{"formula": "polar orthorhombic (Pca21) Hf0.5Zr0.5O2 with Sc on 3.12% of the cation sites and H on 1.56% of the anion sites", "case": "stress-free, one quasi-random Zr16Hf15ScO63H cell, uniform polarization reversal with oxygen crossing the cation planes, through Pbcm", "xc": "DFT-r2SCAN", "remark": "the same calculation in r2SCAN+rVV10 missed its lab check; real films switch at far lower fields", "homogeneous-switching coercive field from the path's steepest slope, forward [MV/cm]": 16.0, "theoretical intrinsic coercivity from the steepest slope of the polarization-reversal path, backward [MV/cm]": 15.9}
{"formula": "HfO₂ (polar orthorhombic Pca2₁) doped with Er on 6.25% of the cation sublattice and charge-balanced by vacancies on 1.56% of O sites", "case": "film orientation (111), biaxial strain +2%, one Hf₃₀Er₂O₆₃ SQS, switching path: uniform, via tetragonal", "xc": "r2SCAN+rVV10", "remark": "this method missed its lab check; the tetragonal structure is distorted; real films switch at far lower fields", "homogeneous-switching coercive field from the path's steepest slope, forward [MV/cm]": 10.9, "theoretical intrinsic coercivity from the steepest slope of the polarization-reversal path, backward [MV/cm]": 10.5}
{"formula": "Hf₀.₅Zr₀.₅O₂ (polar orthorhombic Pca2₁) doped with Cr on 12.5% of the cation sublattice and charge-balanced by vacancies on 3.12% of O sites", "case": "all stresses relaxed to zero, one SQS model Hf₁₄Zr₁₄Cr₄O₆₂, homogeneous (not domain-wall) switching with polar and spacer layers swapped", "xc": "DFT (LDA)", "remark": "the same calculation in r2SCAN+rVV10 missed its lab check; real films switch at far lower fields", "homogeneous-switching coercive field from the path's steepest slope, forward [MV/cm]": 7.4, "theoretical intrinsic coercivity from the steepest slope of the polarization-reversal path, backward [MV/cm]": 5.8}
{"formula": "wurtzite Zn0.67Mg0.33O with Be on 4.17% of the cation sites", "case": "stress-free, one quasi-random Zn30Mg16Be2O48 cell, uniform polarization reversal through the layered hexagonal structure", "xc": "DFT (LDA)", "remark": "the same calculation in r2SCAN+rVV10 missed its lab check; real films switch at far lower fields", "homogeneous-switching coercive field from the path's steepest slope, forward [MV/cm]": 14.2, "theoretical intrinsic coercivity from the steepest slope of the polarization-reversal path, backward [MV/cm]": 13.6}
{"formula": "Si-substituted Pca2₁ Hf₀.₂₅Zr₀.₇₅O₂, 3.12% of cation sites", "case": "fully relaxed, one Zr₂₄Hf₇SiO₆₄ SQS, uniform switching through the tetragonal P4_2/nmc structure", "xc": "DFT-PBEsol", "remark": "the same calculation in r2SCAN+rVV10 missed its lab check; real films switch at far lower fields", "homogeneous-switching coercive field from the path's steepest slope, forward [MV/cm]": 8.4, "theoretical intrinsic coercivity from the steepest slope of the polarization-reversal path, backward [MV/cm]": 7.7}
{"formula": "HfO₂ (polar orthorhombic Pca2₁) doped with Sc on 6.25% of the cation sublattice and charge-balanced by vacancies on 1.56% of O sites", "case": "(111)-oriented film at +3% epitaxial strain, biaxial, one Hf₃₀Sc₂O₆₃ special quasirandom structure, uniform switching through the Pbcm phase, oxygen ions passing through the cation planes", "xc": "r2SCAN+rVV10", "remark": "this method missed its lab check; real films switch at far lower fields", "homogeneous-switching coercive field from the path's steepest slope, forward [MV/cm]": 19.2, "theoretical intrinsic coercivity from the steepest slope of the polarization-reversal path, backward [MV/cm]": 19.4}
{"formula": "anion-doped polar o-HfO₂ with 3.12% of the anion sites occupied by N and 1.56% of the O sites vacant as charge compensation", "case": "film normal (001), 0% biaxial strain, Hf₃₂O₆₁N₂ supercell, collective polarization reversal through the tetragonal phase", "xc": "DFT-r2SCAN", "remark": "the same calculation in r2SCAN+rVV10 missed its lab check; real films switch at far lower fields", "homogeneous-switching coercive field from the path's steepest slope, forward [MV/cm]": 16.9, "theoretical intrinsic coercivity from the steepest slope of the polarization-reversal path, backward [MV/cm]": 13.3}
{"formula": "polar orthorhombic (Pca21) Hf0.5Zr0.5O2 with Y on 6.25% of the cation sites and W on 3.12% of the cation sites", "case": "stress-free, one quasi-random Zr15Hf14Y2WO64 cell, uniform polarization reversal with the polar and spacer layers swapping roles", "xc": "r2SCAN+rVV10", "remark": "this method missed its lab check; real films switch at far lower fields", "homogeneous-switching coercive field from the path's steepest slope, forward [MV/cm]": 10.7, "theoretical intrinsic coercivity from the steepest slope of the polarization-reversal path, backward [MV/cm]": 10.6}
{"formula": "wurtzite ZnO with Be on 8.33% of the cation sites", "case": "(0001) film at 0% biaxial strain, one quasi-random Zn44Be4O48 cell, uniform polarization reversal through the layered hexagonal structure", "xc": "DFT (LDA)", "remark": "the same calculation in r2SCAN+rVV10 missed its lab check; real films switch at far lower fields", "homogeneous-switching coercive field from the path's steepest slope, forward [MV/cm]": 33.0, "theoretical intrinsic coercivity from the steepest slope of the polarization-reversal path, backward [MV/cm]": 33.2}
{"formula": "Hf₀.₂₅Zr₀.₇₅O₂ (polar orthorhombic Pca2₁) doped with Sr on 3.12% of the cation sublattice and charge-balanced by vacancies on 1.56% of O sites", "case": "σ = 0, Zr₂₄Hf₇SrO₆₃ SQS (one configuration), homogeneous P reversal through Pbcm, O anions traversing the metal planes", "xc": "DFT-r2SCAN", "remark": "the same calculation in r2SCAN+rVV10 missed its lab check; real films switch at far lower fields", "homogeneous-switching coercive field from the path's steepest slope, forward [MV/cm]": 15.9, "theoretical intrinsic coercivity from the steepest slope of the polarization-reversal path, backward [MV/cm]": 16.2}
{"formula": "Ca-substituted wurtzite ZnO (25% cation-site substitution)", "case": "Zn₃₆Ca₁₂O₄₈ SQS (one configuration), (0001) film strained biaxially by 0%, homogeneous +P to -P or reverse switching through the layered hexagonal structure", "xc": "DFT-PBEsol", "remark": "the same calculation in r2SCAN+rVV10 missed its lab check; real films switch at far lower fields", "homogeneous-switching coercive field from the path's steepest slope, forward [MV/cm]": 19.8, "theoretical intrinsic coercivity from the steepest slope of the polarization-reversal path, backward [MV/cm]": 19.3}
{"formula": "Hf₀.₇₅Zr₀.₂₅O₂ (polar orthorhombic Pca2₁) doped with Ga on 6.25% of the cation sublattice and charge-balanced by vacancies on 1.56% of O sites", "case": "σ = 0, Hf₂₃Zr₇Ga₂O₆₃ SQS (one configuration), homogeneous P reversal through Pbcm, O anions traversing the metal planes", "xc": "DFT-r2SCAN", "remark": "the same calculation in r2SCAN+rVV10 missed its lab check; real films switch at far lower fields", "homogeneous-switching coercive field from the path's steepest slope, forward [MV/cm]": 17.4, "theoretical intrinsic coercivity from the steepest slope of the polarization-reversal path, backward [MV/cm]": 16.3}
{"formula": "wurtzite AlN co-doped with Mg (16.7% of cation sites) and Ti (16.7% of cation sites)", "case": "Al₃₂Mg₈Ti₈N₄₈ SQS (one configuration), (0001) film strained biaxially by 0%, homogeneous +P to -P or reverse switching through the layered hexagonal structure", "xc": "DFT (LDA)", "remark": "the same calculation in r2SCAN+rVV10 missed its lab check; real films switch at far lower fields", "homogeneous-switching coercive field from the path's steepest slope, forward [MV/cm]": 21.8, "theoretical intrinsic coercivity from the steepest slope of the polarization-reversal path, backward [MV/cm]": 21.3}
{"formula": "Hf₀.₅Zr₀.₅O₂ (polar orthorhombic Pca2₁) doped with Sr on 3.12% of the cation sublattice and charge-balanced by vacancies on 1.56% of O sites", "case": "ε = +2% (biaxial), (111) film, Zr₁₆Hf₁₅SrO₆₃ SQS supercell, uniform P reversal, spacer and polar layers trading places", "xc": "DFT-PBEsol", "remark": "the same calculation in r2SCAN+rVV10 missed its lab check; another path to the same state is lower; real films switch at far lower fields", "homogeneous-switching coercive field from the path's steepest slope, forward [MV/cm]": 12.6, "theoretical intrinsic coercivity from the steepest slope of the polarization-reversal path, backward [MV/cm]": 12.1}
{"formula": "polar orthorhombic (Pca21) HfO2 with Ce on 6.25% of the cation sites", "case": "(001) film at +1% biaxial strain, one quasi-random Hf30Ce2O64 cell, uniform polarization reversal with oxygen crossing the cation planes, through Pbcm", "xc": "DFT (LDA)", "remark": "the same calculation in r2SCAN+rVV10 missed its lab check; real films switch at far lower fields", "homogeneous-switching coercive field from the path's steepest slope, forward [MV/cm]": 17.0, "theoretical intrinsic coercivity from the steepest slope of the polarization-reversal path, backward [MV/cm]": 17.0}
{"formula": "Hf₀.₅Zr₀.₅O₂ (polar orthorhombic Pca2₁) doped with Y on 12.5% of the cation sublattice and charge-balanced by vacancies on 3.12% of O sites", "case": "(111)-oriented film at 0% epitaxial strain, biaxial, one Hf₁₄Zr₁₄Y₄O₆₂ special quasirandom structure, uniform switching through the Pbcm phase, oxygen ions passing through the cation planes", "xc": "r2SCAN+rVV10", "remark": "this method missed its lab check; real films switch at far lower fields", "homogeneous-switching coercive field from the path's steepest slope, forward [MV/cm]": 21.7, "theoretical intrinsic coercivity from the steepest slope of the polarization-reversal path, backward [MV/cm]": 29.5}
{"formula": "Pca2₁ ZrO₂ with Ba on 3.12% and Ta on 6.25% of the cation sites", "case": "all stresses relaxed to zero, one SQS model Zr₂₉Ta₂BaO₆₄, homogeneous (not domain-wall) switching with polar and spacer layers swapped", "xc": "DFT-r2SCAN", "remark": "the same calculation in r2SCAN+rVV10 missed its lab check; real films switch at far lower fields", "homogeneous-switching coercive field from the path's steepest slope, forward [MV/cm]": 8.4, "theoretical intrinsic coercivity from the steepest slope of the polarization-reversal path, backward [MV/cm]": 7.8}
{"formula": "S-substituted polar orthorhombic HfO₂ (Pca2_1) with S on 1.56% of the anion sites", "case": "crossing pathway (O through the cation planes, via Pbcm), uniform ferroelectric switching in a Hf₃₂O₆₃S supercell at zero stress", "xc": "r2SCAN+rVV10", "remark": "this method missed its lab check; real films switch at far lower fields", "homogeneous-switching coercive field from the path's steepest slope, forward [MV/cm]": 16.1, "theoretical intrinsic coercivity from the steepest slope of the polarization-reversal path, backward [MV/cm]": 16.1}
{"formula": "HfO₂ (polar orthorhombic Pca2₁) doped with Gd on 12.5% of the cation sublattice and charge-balanced by vacancies on 3.12% of O sites", "case": "ε = 0% (biaxial), (111) film, Hf₂₈Gd₄O₆₂ SQS supercell, uniform P reversal, spacer and polar layers trading places", "xc": "r2SCAN+rVV10", "remark": "this method missed its lab check; real films switch at far lower fields", "homogeneous-switching coercive field from the path's steepest slope, forward [MV/cm]": 9.9, "theoretical intrinsic coercivity from the steepest slope of the polarization-reversal path, backward [MV/cm]": 2.6}
{"formula": "wurtzite AlN with Mg on 25% of the cation sites and V on 12.5% of the cation sites", "case": "stress-free, one quasi-random Al30Mg12V6N48 cell, uniform polarization reversal through the layered hexagonal structure", "xc": "DFT-r2SCAN", "remark": "the same calculation in r2SCAN+rVV10 missed its lab check; real films switch at far lower fields", "homogeneous-switching coercive field from the path's steepest slope, forward [MV/cm]": 16.7, "theoretical intrinsic coercivity from the steepest slope of the polarization-reversal path, backward [MV/cm]": 16.3}
{"formula": "ZrO₂ (polar orthorhombic Pca2₁) doped with Sr on 6.25% of the cation sublattice and charge-balanced by vacancies on 3.12% of O sites", "case": "(001)-oriented film at -2% epitaxial strain, biaxial, one Zr₃₀Sr₂O₆₂ special quasirandom structure, uniform switching through the Pbcm phase, oxygen ions passing through the cation planes", "xc": "r2SCAN+rVV10", "remark": "this method missed its lab check; real films switch at far lower fields", "homogeneous-switching coercive field from the path's steepest slope, forward [MV/cm]": 16.6, "theoretical intrinsic coercivity from the steepest slope of the polarization-reversal path, backward [MV/cm]": 16.9}
{"formula": "wz-AlN with O impurities on 6.25% of anion lattice sites, compensated by vacancies on 2.08% of cation lattice sites", "case": "(0001) film at +2% biaxial strain, Al47N45O3 cell, uniform polarization reversal through the layered hexagonal structure", "xc": "DFT-r2SCAN", "remark": "the same calculation in r2SCAN+rVV10 missed its lab check; real films switch at far lower fields", "homogeneous-switching coercive field from the path's steepest slope, forward [MV/cm]": 29.4, "theoretical intrinsic coercivity from the steepest slope of the polarization-reversal path, backward [MV/cm]": 29.4}
{"formula": "wurtzite ZnO co-doped with Li (25% of cation sites) and Ga (25% of cation sites)", "case": "0 GPa, one Zn₂₄Li₁₂Ga₁₂O₄₈ quasirandom supercell, spatially uniform +P to −P switching through P6_3/mmc", "xc": "DFT-r2SCAN", "remark": "the same calculation in r2SCAN+rVV10 missed its lab check; real films switch at far lower fields", "homogeneous-switching coercive field from the path's steepest slope, forward [MV/cm]": 15.4, "theoretical intrinsic coercivity from the steepest slope of the polarization-reversal path, backward [MV/cm]": 15.2}
{"formula": "HfO₂ (polar orthorhombic Pca2₁) doped with Ca on 6.25% of the cation sublattice and charge-balanced by vacancies on 3.12% of O sites", "case": "(111)-oriented film at +2% epitaxial strain, biaxial, one Hf₃₀Ca₂O₆₂ special quasirandom structure, uniform switching through the Pbcm phase, oxygen ions passing through the cation planes", "xc": "DFT-r2SCAN", "remark": "the same calculation in r2SCAN+rVV10 missed its lab check; real films switch at far lower fields", "homogeneous-switching coercive field from the path's steepest slope, forward [MV/cm]": 21.2, "theoretical intrinsic coercivity from the steepest slope of the polarization-reversal path, backward [MV/cm]": 19.8}